First-principles data

Compound	System	Method	Remark	Isotropic ⁶⁹Ga hyperfine interaction A_iso [MHz]	Smallest-magnitude ⁶⁹Ga A-tensor principal value [MHz]	Intermediate-magnitude ⁶⁹Ga A-tensor principal component [MHz]	Largest-magnitude principal value of the ⁶⁹Ga hyperfine tensor [MHz]
amorphous InGaZnO4 (cooled at 270 K/ps)	Ga atom (neighbours O at 1.82, 1.86, 1.86 and 1.86 Å; nearest metal Zn at 2.97 Å; 4.38 Å from the defect) at an O vacancy (charge +1; the missing O was bonded to 2 In and 1 Zn; nearest metals Zn at 1.9 Å, In at 2.2 Å, In at 2.5 Å, Zn at 2.8 Å and Zn at 3.1 Å)	r2SCAN	not checked against measurements; a learned potential made the glass; this method's Ga and In couplings were 30 to 70% too small in two measured radicals; the isotropic part lacks core polarization; this form is never the stable one in HSE06	41.7	39.1	39.8	46.1
amorphous Ga-Zn oxide (Ga:Zn = 5:1)	Ga atom (neighbours O at 1.86, 1.87, 1.88 and 1.89 Å; nearest metal Ga at 3.00 Å; 2.06 Å from the defect) at an O vacancy (charge +1; the missing O was bonded to 3 Ga; nearest metals Ga at 1.7 Å, Ga at 1.9 Å, Ga at 2.1 Å, Ga at 2.8 Å and Zn at 3.1 Å)	r2SCAN	not checked against measurements; a learned potential made the glass; this method's Ga and In couplings were 30 to 70% too small in two measured radicals; the isotropic part lacks core polarization; this form is never the stable one in HSE06	60.6	56.5	57.0	68.3
non-crystalline In–Ga–Zn oxide with [In]:[Ga]:[Zn] = 1:2:1	Ga atom (neighbours O at 1.80, 1.85 and 1.86 Å; nearest metal Zn at 2.81 Å; 1.59 Å from the defect) with the most spin in its sphere at an O vacancy holding one H (charge 0; as H on metal; the missing O was bonded to 2 Ga and 1 Zn; nearest metals Ga at 1.6 Å, Zn at 2.1 Å, Ga at 2.3 Å, Ga at 3.1 Å and Zn at 3.1 Å)	r2SCAN	not checked against measurements; a learned potential made the glass; this method's Ga and In couplings were 30 to 70% too small in two measured radicals; the isotropic part lacks core polarization; this form is never the stable one in HSE06	1445	1372	1375	1588
amorphous ternary oxide containing gallium and zinc in a mole ratio of 1 to 1	Ga atom (neighbours O at 1.84, 1.85, 1.89 and 1.92 Å; nearest metal Ga at 3.14 Å; 4.67 Å from the defect) at an O vacancy (charge +1; the missing O was bonded to 2 Ga and 1 Zn; nearest metals Ga at 1.9 Å, Zn at 1.9 Å, Ga at 2.5 Å, Zn at 3.0 Å and Ga at 3.4 Å)	r2SCAN	not checked against measurements; a learned potential made the glass; this method's Ga and In couplings were 30 to 70% too small in two measured radicals; the isotropic part lacks core polarization; this form is never the stable one in HSE06	23.0	21.0	21.1	26.9